crystal & symmetry & system & functional & result \\
\hline
Sc2HfSi & P4_2/n, #86 & - & r2SCAN & formation enthalpy -0.5 eV/atom \\
TlFeTe2 & Fdd2, #43 & - & r²SCAN+rVV10 & V/N 31 Å³/atom \\
NaAl(SeO4)2 & C2/m, #12 & - & r2SCAN & V/N 13 Å³/atom \\
LuRu & Pm-3m, #221 & (211) slab & r2SCAN & electron work function 3.6 eV \\